Cs₄Ge(P₂S₆)₂ [C2/c, No. 15]; r²SCAN+rVV10; mean Bader effective charge QB of Cs 0.84 e; mean Bader effective charge QB of Ge 1.40 e; mean Bader effective charge QB of P 1.49 e; mean Bader effective charge QB of S -0.89 e
Tl2BaFe3F12 [C2/m]; r²SCAN+U; Fe 3d PDOS per atom integrated over occupied states 5.7; Fe 3d-band center vs. VBM (occupied states) -6.39 eV; F 2p PDOS per atom integrated over occupied states 5.7; F 2p-band center vs. VBM (occupied states) -5.11 eV
ScHBr₂ [P6₃/mmc, No. 194]; r²SCAN+rVV10; calculated energy band gap 2.8 eV
Li₂In₂GeSe₆ [Cc, No. 9]; r²SCAN+rVV10; incompressibility 27 GPa
CuCrTiS₄ [Cm, No. 8]; HSE06 hybrid DFT; calculated Eg^dir 0.60 eV
Ca₂ZrTiGe₂O₁₀ [P1̄, No. 2]; r2SCAN meta-GGA; Zr 4d PDOS per atom integrated over occupied states 1.7; Zr 4d-band center vs. VBM (occupied states) -2.90 eV; Ti 3d PDOS per atom integrated over occupied states 1.9; Ti 3d-band center vs. VBM (occupied states) -2.78 eV; Ge 4s PDOS per atom integrated over occupied states 0.5; Ge 4s-band center vs. VBM (occupied states) -6.70 eV
Pd₆Pt₅Cu [Cmmm, No. 65]; r2SCAN meta-GGA; D(EF) with spin-orbit interaction 1.48 per eV per atom
Co₅Ni₂Rh [Pmmn, No. 59]; r2SCAN meta-GGA; volume per atom 11 Å³ per atom